HSE gives the Co(i)-Zn(Si) associate in c-Si (charge -1, spin 1, about C3v symmetry, nucleus: Zn with 4 Si at 2.30 to 2.43 Å and 1 Co at 2.40 Å, part of the defect, 2.4 Å from the atom with the most spin) (remark: the isotropic part lacks core polarization) a ⁶⁷Zn isotropic hyperfine interaction A_iso of -2.22 MHz and a ⁶⁷Zn anisotropic hyperfine constant b (A∥ = a + 2b) of -0.96 MHz.
HSE predicts that the H(i)-Zn(Al) associate in corundum (Al2O3) (charge +1, spin 1/2, about C1 symmetry, nucleus: Zn with 4 O at 1.83 to 2.23 Å and 1 H at 2.03 Å, part of the defect, 2.59 Å from the atom with the most spin) (remark: the isotropic part lacks core polarization) has a ⁶⁷Zn isotropic hyperfine interaction A_iso of -8.58 MHz and a ⁶⁷Zn anisotropic hyperfine constant b (A∥ = a + 2b) of 1.20 MHz.